Computed values

TaNbAl6 (C2/m)
functional: PET-OMat-S (machine-learned potential)
isotropic shear modulus μ (Hill approximation): 91.82 GPa
aggregate Young's modulus Y (VRH): 221.8 GPa